Computed values

Q: What does TASK give for Pb₂Hf₂ZrO₈ [C2/m]?
A: The calculated band gap is 4.74 eV.